## CaMo2B6 [Immm]
r2SCAN meta-GGA results
450 nm reflectance: 42 %
550 nm reflectance: 46 %
633 nm reflectance: 50 %
650 nm reflectance: 50 %

## K6WP4 [P63mc]
r2SCAN+rVV10 results
mh (∥ ab): 3.0 m₀
hole effective mass along [001]: 8.6 m₀